## Cd2AsI2 [P21/c]
r2SCAN+rVV10 results
cell volume per atom: 31 Å³ per atom

## NHS2O4F2 [P21]
r2SCAN+D4 results
E_f: -1.2 eV per atom

## FeRu(PO4)2 [C2/m]
r2SCAN+U results
largest atomic magnetic moment: 3.43 μ_B
magnetisation μ_0M: 0.00 T
min(E_non-FM) − E_FM: -6 meV per magnetic atom

## TiVN2 [Fd-3m]
r²SCAN results
ρ_calc: 5.67 g/cm³
formation energy ΔE_cp relative to the most competing phases: 36 meV atom⁻¹
atomisation energy per atom: 6.35 eV per atom
density of states at the Fermi energy: 0.27 per eV per atom